DFT results

When SnSi3C2Ge2 (Pmm2) is calculated with TPSS (remark: doubtful: it includes the strain energy of another functional's geometry), the energy of formation is 0.34 eV/atom. When Ge5Si (Imm2) (-0.75% biaxial strain in the (001) plane) is calculated with HSE06@PBE, the calculated smallest direct gap is 1.266 eV.